Calculated properties

formula, space group, lab value, method, formation energy from the elements [eV/atom]
HgCdSe2, R3m, -, r2SCAN+rVV10, -0.47
RbInH2, Pmma, -, r2SCAN, -0.21
NbCoB2, Pnma, -, r2SCAN, -0.60
Y2CoAlO6, P21/m, -, PBE, -2.78
RbLu2F7, Cmmm, -, r2SCAN, -4.14
CoMnFeTaO6, P1, -, r2SCAN, -2.10
Li4V3O7, P1, -, r2SCAN+U, -2.46
Ca5Mn2O7, P-1, -, r2SCAN+U, -2.90
BaPa2O6, P-3m1, -, r2SCAN, -3.79
B1 PbSe, -, formation enthalpy = -102.9 kJ/mol (298 K), r2SCAN, -0.68
Sr3CdCl8, R-3m, -, vdW-DF3-opt2, -2.28
Sb, P63mc, "Sb (amorphous, IV, explosive): formation enthalpy = 2.54 kcal/mol, or 0.11 eV/atom (298 K, relative to crystalline Sb III)", r2SCAN+rVV10, 0.04
CoCrO3, R3c, -, r2SCAN+rVV10, -1.91
CsWOF5, I4mm, -, HSE06+D3, -2.74
CeIr2B2, Fddd, -, PBE, -0.71
CsOH·2H2O, I4mm, -, r2SCAN+rVV10, -1.25